Computed values

Within PBEsol, a (110) film of PdNi3 (about 8 Å thick ({111} on the underlying cubic axes), with In for the outermost Pd) is found to have a net moment of 0.39 μB/atom.

Within PBEsol, vanadium replacing molybdenum in TiMo (Pm-3m, No. 221) (1 in every 16 substituted) is found to have a density of states within about 0.4 eV of the Fermi level of 1.465 states/eV per atom, a spin polarisation near the Fermi level of 0.03 %, a net spin moment of the cell of 0.881 μB and a largest spin moment on one atom of 0.592 μB.

Within rVV10, a two-dimensional (2D) nanosheet of CrOCl (Pmmn, No. 59) (3 layers thick) is found to have a net moment of 1.00 μB/atom.

Y3ScHfZrO10 (Cm, No. 8) was studied in r²SCAN, where its mean distance from Y to its 6 nearest neighbours equals 2.263 Å and its mean distance from Sc to its 6 nearest neighbours equals 2.172 Å.

BiSb(11-20) surface (R3m, No. 160) (t_film = 8.9 Å) was studied in PBEsol, where its mean distance to the nearest neighbour equals 2.974 Å, its distance between the film's outermost nuclei equals 7.060 Å and its shortest distance between two atoms equals 2.969 Å.

The (111) surface of Ir2P (Fm-3m) (12.9 Å film) was studied in PET-OMat-S (machine-learned potential), where its surface energy equals 1.92 J/m2.

Within revTPSS, Pb2SnSe3(11-20) surface (P-3m1, No. 164) (t_film = 4.3 Å) (remark: doubtful: it includes the strain energy of another functional's geometry) is found to have a surface energy of 0.22 J/m2.

Within LDA, ordered Mg0.5Zn0.5O(110) surface (P4/mmm, No. 123) (t_film = 6.4 Å) is found to have an ionization energy of 4.68 eV.

The V_Nb⁰ defect in HfNbCN (R3m, No. 160) (28-atom cell, chemical potentials of the pure elements) was studied in PET-OMat-S (machine-learned potential), where its defect formation energy equals 3.08 eV.

The (110) surface of CdHgTe2 (Pmc21) (8.0 Å film) was studied in HSE06, where its calculated band gap equals 1.69 eV.

The Al_Cd defect (next to 1 S and 3 Se) in ordered CdS0.5Se0.5 (R3m, No. 160) (-3% biaxial strain in the (0001) plane (cubic {111}), 1 in 14 substituted) was studied in PBEsol, where its substitution energy equals -0.13 eV.

A two-dimensional (2D) nanosheet of PbBi2Te4 was studied in PBEsol, where its hole mass (harmonic mean over directions) equals 0.246 m_e.